When Al1 As1 B1 N1 (space group No. 156) is calculated with rVV10, the density of states N(E) averaged over approximately EF ± 0.4 eV is 0.183 states/eV per atom.
When N4 Nb3 Ta1 (space group No. 12) is calculated with r2SCAN, the density of states N(E) averaged over approximately EF ± 0.4 eV is 0.187 states/eV per atom and the ΔE vs. Pmm2 order is -0.642 meV/atom.